When C5H7N11O6 (P-1) is calculated with r²SCAN+rVV10, the minimum H–N interatomic distance is 1.01 Å, the minimum C–H interatomic distance is 1.08 Å, the minimum O–N interatomic distance is 1.22 Å, the minimum C–N interatomic distance is 1.30 Å, the d_NN(N–N) is 1.33 Å and the d_NN(C–C) is 1.38 Å. We ran r²SCAN+rVV10 on Ag3BiSe4 (I-42m) and found that its minimum Ag–Se interatomic distance is 2.59 Å and its minimum Bi–Se interatomic distance is 2.70 Å. When CaLaCo (C2/m) is calculated with r²SCAN+rVV10, the d_NN(Co–Co) is 2.25 Å, the minimum La–Co interatomic distance is 2.81 Å and the minimum Ca–Co interatomic distance is 2.89 Å. When Zn6FeMn (P4/mmm, no. 123) is calculated with r2SCAN meta-GGA, the minimum Fe–Zn interatomic distance is 2.63 Å, the d_NN(Zn–Zn) is 2.64 Å and the minimum Mn–Zn interatomic distance is 2.68 Å. When V5Cr3 (P4/mmm) is calculated with r2SCAN meta-GGA, the minimum V–Cr interatomic distance is 2.51 Å. When NbLa3O4S3 (Pna2_1, no. 33) is calculated with r2SCAN meta-GGA, the minimum Nb–O interatomic distance is 1.91 Å, the minimum La–O interatomic distance is 2.38 Å, the minimum Nb–S interatomic distance is 2.63 Å and the minimum La–S interatomic distance is 2.88 Å. When RbIn2PuBr6 (R3) is calculated with r²SCAN+U, the minimum Pu–Br interatomic distance is 2.88 Å, the minimum In–Br interatomic distance is 3.23 Å and the minimum Rb–Br interatomic distance is 3.36 Å. We ran r2SCAN meta-GGA on Zn7AgBa2 (P-4m2, no. 115) and found that its d_NN(Zn–Zn) is 2.61 Å, its minimum Ag–Zn interatomic distance is 2.63 Å and its minimum Ba–Zn interatomic distance is 3.50 Å. We ran r²SCAN+rVV10 on USr2Cs2Se6 (C2/m, no. 12) and found that its minimum U–Se interatomic distance is 2.70 Å, its minimum Sr–Se interatomic distance is 3.08 Å and its minimum Cs–Se interatomic distance is 3.58 Å. When Np2Th2N7 (Fd-3m, no. 227) is calculated with r2SCAN meta-GGA, the minimum Np–N interatomic distance is 2.13 Å and the minimum Th–N interatomic distance is 2.35 Å. When Sn7Mn8La21C12 (Fm-3m, no. 225) is calculated with r2SCAN meta-GGA, the minimum Mn–C interatomic distance is 1.92 Å, the minimum La–C interatomic distance is 2.67 Å and the minimum La–Sn interatomic distance is 3.39 Å. We ran r2SCAN meta-GGA on Au2Cs3O4 (C2, no. 5) and found that its minimum Au–O interatomic distance is 1.95 Å and its minimum Cs–O interatomic distance is 2.73 Å. We ran r2SCAN meta-GGA on Ru5MnHf4 (P4/mmm, no. 123) and found that its minimum Mn–Ru interatomic distance is 2.71 Å and its minimum Hf–Ru interatomic distance is 2.73 Å. When Pd6LaSi6 (Ibam, no. 72) is calculated with r2SCAN meta-GGA, the minimum Pd–Si interatomic distance is 2.40 Å and the minimum La–Pd interatomic distance is 3.29 Å. We ran r2SCAN meta-GGA on ZnPdY3 (Fmmm, no. 69) and found that its d_NN(Zn–Zn) is 2.43 Å and its minimum Y–Pd interatomic distance is 2.95 Å. We ran r²SCAN+rVV10 on InTl3K2Cl6 (C2/m, no. 12) and found that its minimum K–Cl interatomic distance is 3.08 Å, its minimum In–Cl interatomic distance is 3.15 Å and its minimum Tl–Cl interatomic distance is 3.15 Å. We ran r²SCAN+rVV10 on Zn2PbCs2Se4 (C2/m, no. 12) and found that its minimum Zn–Se interatomic distance is 2.39 Å, its minimum Pb–Se interatomic distance is 3.05 Å and its minimum Cs–Se interatomic distance is 3.59 Å. When HgSr2O2At2 (C2/m, no. 12) is calculated with r²SCAN+rVV10, the minimum Hg–O interatomic distance is 2.03 Å, the minimum Sr–O interatomic distance is 2.45 Å and the minimum Hg–At interatomic distance is 3.47 Å. We ran r2SCAN meta-GGA on Fe3Ni6Ir (P21/m) and found that its minimum Fe–Ni interatomic distance is 2.44 Å, its d_NN(Ni–Ni) is 2.49 Å and its minimum Ni–Ir interatomic distance is 2.52 Å. When CuRhNiSc (Pmmm, no. 47) is calculated with r2SCAN meta-GGA, the minimum Ni–Cu interatomic distance is 2.63 Å and the minimum Sc–Rh interatomic distance is 2.63 Å. We ran r²SCAN+rVV10 on LaCaSb (I4/mmm, no. 139) and found that its minimum Ca–Sb interatomic distance is 3.28 Å and its minimum La–Sb interatomic distance is 3.29 Å. We ran r²SCAN+rVV10 on IrRb3O2 (Pnnm, no. 58) and found that its minimum Ir–O interatomic distance is 1.89 Å and its minimum Rb–O interatomic distance is 2.70 Å. When 12R-PbI2 (R-3m) is calculated with r²SCAN+rVV10, the minimum Pb–I interatomic distance is 3.24 Å. We ran r2SCAN meta-GGA on Ba2Mg4Ge3Bi (P-4m2, no. 115) and found that its minimum Mg–Ge interatomic distance is 2.63 Å, its minimum Mg–Bi interatomic distance is 2.89 Å and its minimum Ba–Mg interatomic distance is 3.65 Å. We ran r2SCAN meta-GGA on LiSi (I4_1/a, no. 88) and found that its d_NN(Si–Si) is 2.41 Å and its minimum Li–Si interatomic distance is 2.62 Å. We ran r²SCAN+rVV10 on C18H15Cl2NO3 (P-1, no. 2) and found that its minimum C–H interatomic distance is 1.08 Å, its minimum C–N interatomic distance is 1.15 Å, its minimum C–O interatomic distance is 1.21 Å, its d_NN(C–C) is 1.34 Å and its minimum C–Cl interatomic distance is 1.74 Å. When IrCoKSe3 (P2_1/m, no. 11) is calculated with r2SCAN meta-GGA, the minimum Co–Se interatomic distance is 2.35 Å, the minimum Ir–Se interatomic distance is 2.48 Å and the minimum K–Se interatomic distance is 3.30 Å. We ran r2SCAN meta-GGA on SnHfNa2S4 (P2/m, no. 10) and found that its minimum Hf–S interatomic distance is 2.53 Å, its minimum Na–S interatomic distance is 2.81 Å and its minimum Sn–S interatomic distance is 2.81 Å. We ran r2SCAN meta-GGA on ZrCu3Zn2 (P63/mmc) and found that its minimum Cu–Zn interatomic distance is 2.48 Å and its minimum Zr–Cu interatomic distance is 2.72 Å. When GaZn3Rh3 (Cmmm, no. 65) is calculated with r2SCAN meta-GGA, the minimum Rh–Ga interatomic distance is 2.53 Å and the minimum Rh–Zn interatomic distance is 2.54 Å. We ran r2SCAN meta-GGA on InPt2Se3 (P-3m1, no. 164) and found that its minimum Pt–Se interatomic distance is 2.49 Å and its minimum Pt–In interatomic distance is 2.83 Å. When Sr2Ni3CuSn4 (P-4m2) is calculated with r2SCAN meta-GGA, the minimum Ni–Sn interatomic distance is 2.58 Å, the minimum Cu–Sn interatomic distance is 2.60 Å and the minimum Sr–Ni interatomic distance is 3.38 Å.